{"formula": "amorphous Al2O3 surface at a coverage of 7.2 F atoms per nm²", "case": "surface Al atom (bonded to 2 F and 2 O, and to O of the adsorbate; 1.2 Å below the adsorbate-free surface's top heavy atom) beside adsorbed atomic O, θ = 0.90 nm⁻²", "xc": "r²SCAN+rVV10", "remark": "one small patch, and a learned potential made the glass; the surface is metastable, as it has a lower form; a bond of the surface opens", "shortest Al–F bond length [Å]": 1.65, "distance from Al to its farthest bonded F neighbor [Å]": 2.05, "shortest Al–O bond length [Å]": 1.77, "distance from Al to its farthest bonded O neighbor [Å]": 1.91, "r(Al_surf–O_ads) [Å]": 1.83}